r2SCAN meta-GGA predicts that monoclinic Sr2Sb2O2Se3 (C2/c) (spin-unpolarized) has a mass density of 5.06 g/cm³ and a cohesive energy of 4.12 eV atom⁻¹.
DFT (PBE) gives Ac2GeCl2 (P-3m1) a mass density of 6.08 g/cm³, a decomposition energy ΔEd (compound minus competing phases) of -13 meV atom⁻¹ and a cohesive energy of 4.49 eV atom⁻¹.
DFT (PBE) gives cubic TiNiCuAl (F-43m) a mass density of 6.18 g/cm³, a decomposition energy ΔEd (compound minus competing phases) of -14 meV atom⁻¹, a cohesive energy of 4.73 eV atom⁻¹ and a total density of states (TDOS) at EF of 0.50 per eV per atom.
r²SCAN+D4 predicts that hexagonal YAlCO (P6_3mc) has a mass density of 4.50 g/cm³ and a decomposition energy ΔEd (compound minus competing phases) of 24 meV atom⁻¹.
When MnNiSb (C1_b half-Heusler, F-43m) is measured, the density is 7530 kg/m³. r2SCAN meta-GGA gives rhombohedral MnNiSb (R-3m) a mass density of 7.63 g/cm³, a decomposition energy ΔEd (compound minus competing phases) of 82 meV atom⁻¹, a cohesive energy of 3.77 eV atom⁻¹ and a total density of states (TDOS) at EF of 0.32 per eV per atom.
r²SCAN+rVV10 predicts that tetragonal Tl4InS3 (I4/m) has a mass density of 8.00 g/cm³, a decomposition energy ΔEd (compound minus competing phases) of 87 meV atom⁻¹ and a cohesive energy of 3.09 eV atom⁻¹.
r²SCAN+U predicts that tetragonal Ba2TiSi2O7Te (P4bm) has a mass density of 4.89 g/cm³.
DFT (PBE) predicts that tetragonal Zr3Ta2ReSi3 (P4/nmm) has a mass density of 9.38 g/cm³, a decomposition energy ΔEd (compound minus competing phases) of 85 meV atom⁻¹, a cohesive energy of 6.93 eV atom⁻¹ and a total density of states (TDOS) at EF of 0.56 per eV per atom.
r2SCAN meta-GGA predicts that Ir2MnAl (P4/mmm) has a mass density of 14.20 g/cm³, a cohesive energy of 6.01 eV atom⁻¹ and a total density of states (TDOS) at EF of 0.333 per eV per atom.
r²SCAN+D4 predicts that monoclinic (SOCl2)(POCl3) (P2_1) has a mass density of 1.99 g/cm³ and a decomposition energy ΔEd (compound minus competing phases) of 13 meV atom⁻¹.
r²SCAN+D4 predicts that triclinic S2O3F4 (P-1) has a mass density of 2.50 g/cm³.
r2SCAN meta-GGA gives Cs2CoMn2S4 (I-42d) a mass density of 3.98 g/cm³, a decomposition energy ΔEd (compound minus competing phases) of 15 meV atom⁻¹ and a cohesive energy of 3.86 eV atom⁻¹.
r2SCAN meta-GGA predicts that beta-LiAsSe2 has a mass density of 4.37 g/cm³, a decomposition energy ΔEd (compound minus competing phases) of -17 meV atom⁻¹ and a cohesive energy of 3.02 eV atom⁻¹.
r2SCAN meta-GGA gives tetragonal NaInSn2Sb4 (I-4) a mass density of 4.89 g/cm³.
r2SCAN meta-GGA gives tetragonal NdZnSbO (P4/nmm) a mass density of 6.94 g/cm³ and a decomposition energy ΔEd (compound minus competing phases) of -47 meV atom⁻¹.
r2SCAN meta-GGA gives orthorhombic YNiGe (Pnma) a mass density of 6.91 g/cm³, a decomposition energy ΔEd (compound minus competing phases) of -35 meV atom⁻¹, a cohesive energy of 5.05 eV atom⁻¹ and a total density of states (TDOS) at EF of 0.54 per eV per atom.